Simulation summary

## TaSi2 (tantalum disilicide) [#153], neutral oxygen in an interstitial position, 27-atom cell
r2SCAN results
displacement d_max of the most displaced host atom: 0.201 Å

## LaYSc2O6 [#146], neutral native oxygen interstitial, 30-atom cell
PBEsol results
displacement d_max of the most displaced host atom: 0.273 Å

## In3GaAl2N6 [#1], neutral native nitrogen interstitial, 24-atom cell
r2SCAN results
displacement d_max of the most displaced host atom: 0.654 Å

## In3GaSe4 [#156], neutral fluorine in an interstitial position, 32-atom cell
PBE+D3(BJ) results
displacement d_max of the most displaced host atom: 0.097 Å

## GaAlN2 [#156], neutral native aluminum interstitial, under +1.6% of biaxial strain in the (0001) plane, 32-atom cell
PBEsol results
displacement d_max of the most displaced host atom: 0.779 Å

## Ce2SnSiO8 [#119], neutral copper in an interstitial position, 36-atom cell
PBE results
displacement d_max of the most displaced host atom: 0.380 Å

## ThCr2Si2-type BaRu2As2, neutral native barium interstitial, 25-atom cell
PBE results
displacement d_max of the most displaced host atom: 0.904 Å

## MgO (magnesia) [#136], neutral hydrogen in an interstitial position, 32-atom cell
LDA results
displacement d_max of the most displaced host atom: 1.032 Å

## alpha-cristobalite SiO2 [P41212], neutral O interstitial, 24-atom cell
PBEsol results
displacement d_max of the most displaced host atom: 0.853 Å

## Si2CGe [#115], neutral native carbon interstitial, 32-atom cell
PBE results
displacement d_max of the most displaced host atom: 0.679 Å

## ZnSiN2 (zinc silicon nitride) [#160], neutral native nitrogen interstitial, 28-atom cell
PBE results
displacement d_max of the most displaced host atom: 0.759 Å

## zinc blende cadmium telluride, neutral native tellurium interstitial, 32-atom cell
PBE results
displacement d_max of the most displaced host atom: 1.448 Å

## AlSc4N5 [R-3m], neutral O interstitial, 40-atom cell
r2SCAN results
displacement d_max of the most displaced host atom: 0.406 Å

## LaYTa2O8 [#5], neutral native lanthanum interstitial, 24-atom cell
r2SCAN results
displacement d_max of the most displaced host atom: 0.436 Å

## In3P2As [#21], neutral native indium interstitial, 24-atom cell
PBE results
displacement d_max of the most displaced host atom: 0.313 Å

## wurtzite AlAs [P63mc], neutral H interstitial, 36-atom cell
PBE results
displacement d_max of the most displaced host atom: 0.516 Å

## Sn2GeSi5 [#25], neutral hydrogen in an interstitial position, 32-atom cell
PBEsol results
displacement d_max of the most displaced host atom: 0.611 Å

## HfSi3O8 [#5], neutral native silicon interstitial, 24-atom cell
PBEsol results
displacement d_max of the most displaced host atom: 1.082 Å

## W3Mo [#65], neutral carbon in an interstitial position, 36-atom cell
PBE results
displacement d_max of the most displaced host atom: 0.364 Å

## B4 zinc(II) oxide, neutral native oxygen interstitial, 36-atom cell
PBEsol results
displacement d_max of the most displaced host atom: 0.728 Å

## ZrSnTe4 [#156], neutral oxygen in an interstitial position, 24-atom cell
PBE+D3(BJ) results
displacement d_max of the most displaced host atom: 1.184 Å

## Al8C3Si3 [#1], neutral native silicon interstitial, 28-atom cell
PBEsol results
displacement d_max of the most displaced host atom: 2.102 Å

## omega-zirconium [#191], neutral carbon in an interstitial position, 36-atom cell
PBE results
displacement d_max of the most displaced host atom: 0.187 Å

## TaWMo2S8 [#25], neutral native tantalum interstitial, 24-atom cell
PBE+D3(BJ) results
displacement d_max of the most displaced host atom: 2.998 Å